Computed values

* MgScS2(11-20) slab (R-3m, #166), 7.2 Å thick: r2SCAN+rVV10 work function 3.0 eV
* IrPt7 (Fm-3m, #225), neutral H(i) defect, supercell of 32 atoms: HISS mean density of states in a window of roughly ±0.4 eV centred on EF 1.045 states/eV per atom
* WAl12 (Im-3), Sr substituting for W, 1 in 4: PBEsol ΔE_sub 4.1 eV
* AsSe2 (C2/m): r2SCAN+D3(BJ) orientationally averaged effective hole mass (harmonic average) 0.421 mₑ
* Ta2Nb2W7Mo (P3m1, #156), Ti(Nb) defect (14-fold site), 1 in every 6 substituted: PET-MAD-S 1.6 (machine-learned potential) ΔE_sub -0.3 eV
* CuBi (Pmma): rVV10 mean density of states in a window of roughly ±0.2 eV centred on EF 0.363 states/eV per atom
* K3Rb2AuO2Te (P-4m2, #115): OFR2 electron effective mass 0.96 mₑ
* Ti4C3O (R-3m, #166): PBEsol ΔHf -1.4 eV per atom
* Fe5Ni, (010) surface slab, ≈15-Å-thick layer, film plane {110} in the underlying cubic frame, outermost Fe exchanged for Cr: PBEsol (remark: doubtful) theoretical band gap 0.0 eV
* Na2CdSTe (P3m1, #156), N(S) defect, 25% N-doped: M08-SO theoretical maximum gap around the Fermi energy 3.481 eV, theoretical highest occupied to lowest unoccupied eigenvalue gap 3.481 eV, total magnetic moment per cell 1 μ_B, maximum local spin moment 0.605 μ_B
* Hg5SSeTe3 (Cm, #8), neutral S(Te) defect (site 2 of 3), pure-element reservoirs, 30-atom supercell: r²SCAN defect formation enthalpy ΔHf 0.0 eV
* ordered In0.4Al0.6As (Cm, #8): HSE06 shortest nearest-neighbor distance 2.449 Å